{"compound": "amorphous multicomponent oxide with In, Ga and Zn cations in a mole ratio of 4:1:1", "system": "Ga atom (bonded to 4 O and 1 H; to 6 O without the defect; 1.74 Å from the defect) at an O vacancy with one H 3.6 Å away (charge -1; as H on metal; the missing O was bonded to 2 In, 1 Ga and 1 Zn; the metals nearest to the vacant site are Zn at 1.8 Å, In at 1.8 Å, Zn at 2.5 Å, In at 2.7 Å and In at 3.5 Å)", "method": "r²SCAN", "remark": "such values missed their lab check; a learned potential made the glass; it may ionize in a larger cell; metals trap two of the electrons, and in HSE06 such forms are almost never as stable as charge +1", "quadrupole coupling C_Q of ⁷¹Ga [MHz]": -18.2, "field-gradient asymmetry η": 0.25}
{"compound": "bare C54-phase TiSi2(001)", "system": "C atom (bonded to 3 H and N; C-N 1.43 Å) of intact adsorbed W(NtBu)2(NMe2)2, surface coverage 0.64 nm⁻²", "method": "r2SCAN ΔSCF on r2SCAN+rVV10 geometries", "remark": "not checked against measurements; the thin slab distorts; the surface is metastable, as it has a lower form; partly dissociated, with a bond stretched by over 18%; a bond of the surface opens", "core-level C 1s binding-energy shift (relative to C bonded to 3 H and N in gaseous W(NtBu)2(NMe2)2, after adding the adsorbate-free surface's work function) [eV]": -1.53, "initial-state part of the C 1s shift (relative to C bonded to 3 H and N in gaseous W(NtBu)2(NMe2)2, after adding the adsorbate-free surface's work function) [eV]": 0.74, "final-state (screening) part of the C 1s shift (relative to C bonded to 3 H and N in gaseous W(NtBu)2(NMe2)2, after adding the adsorbate-free surface's work function) [eV]": -2.27}
{"compound": "α-cristobalite SiO2(101) with 4.9 single silanols per nm²", "system": "reaction O-SbCl2* + H2O → O-SbCl(OH)* + HCl (co-reactant's ligand exchange; following O-H* + SbCl3 → O-SbCl2* + HCl; the grafted Sb is bonded to one O of the surface), 1.63 nm² cell", "method": "r2SCAN+rVV10", "remark": "this method missed its lab check on barriers; a barrierless path may exist; the products lie above the transition state; the saddle covers only part of the step", "activation barrier (from the adsorbed state) [eV]": 0.72, "transition-state energy (relative to the separated reactants) [eV]": -0.06, "overall barrier (largest rise from any state to a later one, desorption included) [eV]": 1.21}
{"compound": "α-alumina", "space_group": "R-3c", "system": "O_i–Hf_Al, charge +2, spin 1/2, about C1 symmetry, nucleus: O with 1 O at 1.35 Å, 1 Al at 1.78 Å and 1 Hf at 2.45 Å, part of the defect and with the most spin", "method": "r2SCAN on HSE06 geometries", "net spin on the atom (in its Voronoi cell) [electrons]": 0.450}
{"compound": "elementary step MoO2Br2(ads) + Si(ads) → MoO2Br(ads) + SiBr(ads) on Si-terminated Mo3Si(110) at a precoverage of 17.7 Si nm⁻²", "system": "slab cell with a surface area of 1.35 nm²", "method": "r2SCAN+rVV10//rev-vdW-DF2", "remark": "the same calculation in rev-vdW-DF2 missed its lab check on clean surfaces' barriers; the surface itself rearranges; an adsorbed state may be short-lived; the layer rearranges into a higher form than its reference, and a lower one may exist; the search may have missed a lower arrangement of the layer; a lower path, on which other bonds change too, may exist; a lower minimum lies just before the saddle", "activation barrier from the separately adsorbed reactants [eV]": 0.35}
{"compound": "aluminum nitride", "system": "Zr_Al–Sc_Al, charge 0, spin 1/2, about C1 symmetry, nucleus: Al with 4 N at 1.88 to 1.89 Å, 3.2 Å from the atom with the most spin", "method": "DD-PBE0 on HSE06 geometries", "remark": "the isotropic part lacks core polarization", "isotropic ²⁷Al hyperfine coupling a [MHz]": 16.3, "axial ²⁷Al hyperfine coupling b (A∥ = a + 2b) [MHz]": 0.76}
{"compound": "a-ZrO2 on a-Al2O3", "system": "O vacancy (charge +1; spin moment 1 μB; 5.7 Å into the amorphous ZrO2 from the interface; nearest its centre are Zr at 2.1 Å, Zr at 2.1 Å and Zr at 2.2 Å) in a stack", "method": "PBEsol on HSE06 geometries", "remark": "atoms' shifts narrowly missed their lab check; one small model of the interface", "initial-state Zr 3d binding-energy shift caused by the defect (one atom 2.1 Å from the defect's centre, the lower in value of 2 sorts there) [eV]": 0.05, "initial-state Zr 3d binding-energy shift caused by the defect (one atom 2.1 Å from the defect's centre, the higher in value of 2 sorts there) [eV]": 0.22, "initial-state Zr 3d binding-energy shift caused by the defect (one atom 2.2 Å from the defect's centre) [eV]": 0.14, "initial-state O 1s binding-energy shift caused by the defect (one atom 2.3 Å from the defect's centre) [eV]": 0.48, "initial-state O 1s binding-energy shift caused by the defect (one atom 2.4 Å from the defect's centre) [eV]": 0.44, "initial-state O 1s binding-energy shift caused by the defect (one atom 2.5 Å from the defect's centre) [eV]": 0.34}
{"compound": "dissociation of adsorbed Si(CH3)(CHCH2) into adsorbed SiCHCH2 and CH3 on the (101) surface of θ-CuAl2, Al/Cu-terminated", "method": "harmonic transition-state theory on rev-vdW-DF2", "remark": "this method missed its lab check on barriers; the surface itself rearranges", "log10 of the forward rate constant in s⁻¹ (200 °C)": 0.8, "log10 of the forward rate constant in s⁻¹ (300 °C)": 2.9, "log10 of the forward rate constant in s⁻¹ (400 °C)": 4.4}